DFT results

Compound & System & Theory & Remark & Transition level above valence band of In0.5Ga0.5As (+1/0) [eV] \\
\hline
Ga dangling bond (backed by two As and one O) with added O near the interface of Al2O3 on cation-terminated In0.5Ga0.5As(001) & 0.4 Å inside In$_{0.5}$Ga$_{0.5}$As from interface 1, the cation-terminated top In$_{0.5}$Ga$_{0.5}$As (001) surface capped by Al$_2$O$_3$ & TASK & one site in one model; a metastable level in HSE06; a lower structure may be missing; the passivant also bonds to other atoms; the same calculation in HSE06 missed its lab check & 0.17 \\